Task: estimate the r2SCAN+SOC result for a (001)-oriented surface of monoclinic PtSbAs (space group P2₁/c) (t_film = 9.4 Å).
Answer: theoretical band gap 0.00 eV

Task: estimate the r2SCAN+rVV10 result for Fe substituting for Ni (11-fold site) in Ni2Sn (space group P63/mmc) (1 in 24).
Answer: electronic density of states near the Fermi level (within about 0.4 eV) 0.595 states/eV per atom, DOS spin polarization near E_F -5.50 %, net magnetic moment of the simulation cell (spin only) 2.535 μ_B and maximum local spin moment 2.450 μ_B